At the r2SCAN meta-GGA level, ordered Cd₀.₂₅Hg₀.₂₅Zn₀.₅S in #40 shows a CBM effective mass of 0.14 m_0.